Calculations on SiCl3CH3 adsorbed on the Si-terminated HfSi(210) surface (b < c < a) with rev-vdW-DF2 yield a ΔE_ZPE,ads of 0.01 eV, a net atoms-in-molecules (AIM) charge of the adsorbate of -0.10 e, a ΔΦ upon adsorption (1 adsorbate per 1.07 nm²) of -0.56 eV and a harmonic ν_max of the adsorbate of 3036 1/cm.
With a collision-limit estimate on ωB97M(2)//PBE0-D3(BJ), we obtain for the gas-phase reaction TiH(NMe2)3 → TiH(NMe2)2 + NMe2 (remark: not checked against measurements) a maximum possible log10 k∞ at 200 °C, k∞ in s⁻¹ of -19.0, a maximum possible log10 k∞ at 300 °C, k∞ in s⁻¹ of -12.2 and a maximum possible log10 k∞ at 400 °C, k∞ in s⁻¹ of -7.4.
With r²SCAN + SOC + a Boltzmann size-effect model, we obtain for Ga2PtLi in Fm-3m (single-crystalline, specularity parameter p = 0, average over crystal orientations) (remark: not checked against measurements; its bulk resistivity comes from a calculation that missed its lab check) an electrical resistivity as a 5 nm thin film at 295 K of 23.7 μΩ cm, an electrical resistivity as a 10 nm thin film at 295 K of 18.0 μΩ cm, an electrical resistivity as a 20 nm thin film at 295 K of 15.0 μΩ cm and an electrical resistivity as a 50 nm thin film at 295 K of 13.3 μΩ cm.
Calculations on the recoil ejection of F from the surface of initially clean TiN(100) surface with F added to a coverage of 1.4 × 10¹⁴ cm⁻² (single trajectory, topmost F bonded to 1 surface Ti atom and given 6.416 eV of kinetic energy along the outward normal, 0.71 nm² supercell, T = 0 K) with r²SCAN molecular dynamics (remark: the fragment may still share charge with the slab where its flight was stopped) yield a kinetic energy of F along the surface normal at t = 6.9 fs of 5.25 eV, a kinetic energy of F along the surface normal at t = 14.78 fs of 3.90 eV, a kinetic energy of F along the surface normal at t = 22.28 fs of 3.10 eV, a kinetic energy of F along the surface normal at t = 32.41 fs of 2.46 eV and a kinetic energy of F along the surface normal at t = 43.48 fs of 2.26 eV.